{"formula": "(111) face of bare nickel", "case": "ordered monolayer of the carboxylic acid C7H5F9O2 (R-COOH → RCOO* + ½ H2, R = 1H,1H,2H,2H-perfluorohexyl), 2.75 × 10¹⁴ molecules/cm², 1 per cell", "xc": "optB88-vdW on rev-vdW-DF2 geometries", "remark": "not checked against measurements; uncertain by about 0.2 μB", "coating-induced spin moment change of the ferromagnetic slab [μB per molecule]": 0.0}
{"formula": "bare Co(0001)", "case": "ordered monolayer of the phosphonic acid C11H26NO3P (R-PO(OH)2 → RPO3H* + ½ H2, R = 11-aminoundecyl), 4.76 molecules per nm², 1 per cell", "xc": "BEEF-vdW on rev-vdW-DF2 geometries", "remark": "not checked against measurements; uncertain by about 0.2 μB", "coating-induced spin moment change of the ferromagnetic slab [μB per molecule]": 0.0}